Relaxed structures from a DFT study of the aqueous cleavage of the Si-O bond of Si(OH)F2-OSiH3 (a cluster model of SiO2) by acid hydrolysis with H3O⁺; 1 further explicit water

They can include metastable forms and fragments. Learned potentials proposed many of the starting structures.

The reactants' complex (2 F, 9 H, 4 O and 2 Si atoms, charge +1, singlet), relaxed in B3LYP-D4 in a continuum of water:
17
pbc="F F F"
O 1.094 0.595 1.611
Si 1.782 -0.739 0.992
F 2.28 -1.689 2.17
F 3.103 -0.362 0.188
O 0.753 -1.475 0.044
Si -0.672 -2.06 -0.574
O -1.075 1.72 0.6
O -0.611 1.779 -1.836
H 1.549 1.165 2.255
H -0.948 -1.337 -1.834
H -1.749 -1.821 0.411
H -0.496 -3.506 -0.824
H -0.274 1.3 1.038
H -1.851 1.163 0.797
H -0.913 1.731 -0.459
H -0.942 0.995 -2.307
H -1.029 2.541 -2.272

The products' complex (2 F, 9 H, 4 O and 2 Si atoms, charge +1, singlet), relaxed in B3LYP-D4 in a continuum of water:
17
pbc="F F F"
O 0.798 -0.675 2.104
Si -0.603 0.056 2.45
F -0.382 1.257 3.469
F -1.6 -0.933 3.2
O -0.032 0.192 -1.413
Si -0.377 0.863 -2.908
O -1.21 0.56 1.046
O 1.776 -1.123 -0.325
H 1.055 -0.602 -0.889
H 0.617 0.275 -3.829
H -0.238 2.336 -2.847
H -1.756 0.504 -3.31
H -2.075 0.999 0.987
H -0.561 0.409 -0.609
H 1.378 -1.023 2.803
H 1.733 -2.07 -0.556
H 1.477 -1.027 0.628

An intermediate (2 F, 9 H, 4 O and 2 Si atoms, charge +1, singlet), relaxed in B3LYP-D4 in a continuum of water:
17
pbc="F F F"
O 0.091 -1.136 -0.915
Si 0.732 -0.199 0.302
F 1.987 -0.812 1.107
F -0.395 -0.712 1.392
O 0.455 1.394 0.408
Si -0.552 2.464 1.178
O -1.93 -2.569 -0.842
O 2.093 0.339 -1.084
H 0.459 -1.08 -1.811
H -0.365 2.364 2.644
H -1.96 2.168 0.826
H -0.181 3.816 0.706
H -1.064 -1.946 -0.849
H -1.936 -3.102 -0.022
H -2.73 -2.007 -0.826
H 2.869 -0.232 -1.23
H 2.428 1.248 -0.984

An intermediate (2 F, 9 H, 4 O and 2 Si atoms, charge +1, singlet), relaxed in B3LYP-D4 in a continuum of water:
17
pbc="F F F"
O 0.07 -1.113 -0.923
Si 0.717 -0.186 0.298
F 1.965 -0.813 1.104
F -0.416 -0.693 1.384
O 0.454 1.409 0.408
Si -0.553 2.486 1.167
O -1.948 -2.549 -0.851
O 2.086 0.344 -1.084
H 0.435 -1.051 -1.821
H -0.391 2.377 2.634
H -1.958 2.206 0.79
H -0.16 3.836 0.707
H -1.08 -1.928 -0.857
H -1.802 -3.3 -0.242
H -2.707 -2.039 -0.506
H 2.856 -0.235 -1.231
H 2.431 1.249 -0.978

An intermediate (2 F, 9 H, 4 O and 2 Si atoms, charge +1, singlet), relaxed in B3LYP-D4 in a continuum of water:
17
pbc="F F F"
O -0.933 -0.23 0.041
Si 0.676 -0.325 -0.157
F 1.469 -1.541 -0.847
F 1.678 0.729 0.53
O 0.645 -1.298 1.444
Si -0.743 -1.751 2.39
O -0.656 2.665 -1.941
O 0.638 0.558 -1.721
H -1.502 0.158 -0.641
H -0.131 -2.513 3.495
H -1.608 -2.592 1.549
H -1.395 -0.521 2.864
H -0.098 3.46 -1.883
H 1.439 0.585 -2.274
H -1.103 2.723 -2.802
H 0.109 1.475 -1.833
H 1.515 -1.582 1.785

An intermediate (2 F, 9 H, 4 O and 2 Si atoms, charge +1, singlet), relaxed in B3LYP-D4 in a continuum of water:
17
pbc="F F F"
O -0.472 1.355 1.529
Si -1.256 0.914 0.161
F -1.5 1.986 -1.023
F -2.799 1.03 0.753
O 0.55 0.761 -0.525
Si 2.02 0.851 0.371
O 0.28 -2.359 -0.967
O -1.416 -0.687 -0.304
H -1.004 1.525 2.321
H 2.191 2.219 0.887
H 1.974 -0.168 1.432
H 3.044 0.529 -0.644
H -0.142 -3.057 -1.506
H -0.458 -1.638 -0.677
H 0.633 0.622 -1.487
H 0.641 -2.789 -0.167
H -2.285 -1.095 -0.153
